Calculated properties

Ti8CoAl2 (space group Immm) by r2SCAN meta-GGA => Ti 3d orbital occupancy per atom 2.9, DOS-weighted average of E − EF over occupied Ti 3d states -1.46 eV, Co 3d orbital occupancy per atom 7.8, DOS-weighted average of E − EF over occupied Co 3d states -2.64 eV, Al 3p orbital occupancy per atom 2.7, DOS-weighted average of E − EF over occupied Al 3p states -2.40 eV
monoclinic C4H10INO (space group #14) by r²SCAN+rVV10 => DOS effective mass md* of the conduction band 1.1 m₀, effective density of states for electrons at T = 300 K 2.8e+19 cm^-3, energy offset of the second conduction band from the first 0.33 eV, hole mass 16 m₀, hole density-of-states effective mass 9.6 m₀, effective valence band density of states (300 K) 7.4e+20 cm^-3
monoclinic Tl2Pb3USe6 (space group #12) by r²SCAN+rVV10 => ΔHf -0.83 eV per atom
rhombohedral Ca3Ag2InAl6 (space group #166) by r2SCAN meta-GGA => minimum silver–aluminum bond distance d_min 2.68 Å, minimum indium–aluminum bond distance d_min 2.90 Å, minimum calcium–silver bond distance d_min 3.26 Å, minimum calcium–aluminum bond distance d_min 3.29 Å
tetragonal Ca2Rh3ZnAs4 (space group #115) by r2SCAN meta-GGA => wavelength of the reflectance dip 430 nm, reflectance at the dip 30 %
YHf4Zn5 (space group P4/mmm) by r2SCAN meta-GGA => bare plasma frequency ωpl 2.43 eV, r.m.s. Fermi speed 3.39 ×10⁵ m/s, ρ0 × λ 31.1 ×10⁻¹⁶ Ω m², lowest plasma frequency ωp 1.43 eV, ħω_p (max) 2.80 eV, resistivity–mean free path product along the best axis 23.4 ×10⁻¹⁶ Ω m²
FePCl8 (space group Pbcm) by r²SCAN+U+rVV10 => DOS effective mass md* of the conduction band 16 m₀, effective density of states for electrons at T = 300 K 1.7e+21 cm^-3, separation between the lowest conduction band and the next one of the same spin 0.00 eV, hole mass 4.7 m₀, hole density-of-states effective mass 7.6 m₀, effective valence band density of states (300 K) 5.3e+20 cm^-3
monoclinic Mg(HSO4)2·H2O (space group #14) by r²SCAN+rVV10 => ΔHf -1.59 eV per atom